Computed values

AlBaFO4Sr2 in #140, -1.6% biaxial strain in the (110) plane
functional: HSE06
effective mass of electrons: 1.09 m₀

AsCsNa2 in #160
functional: HSE06
enthalpy of formation: -0.41 eV/atom